K2CaSnBr6 (space group R3) was studied in r2SCAN+rVV10, where its electron effective mass for density of states calculations equals 4.0 mₑ, its effective conduction band density of states (300 K) equals 2e+20 per cm³, its gap to the next-higher conduction band equals 0.06 eV, its hole effective mass mh* equals 2.4 mₑ, its hole DOS mass mdh equals 2.1 mₑ and its effective DOS Nv (T = 300 K) equals 7.5e+19 per cm³.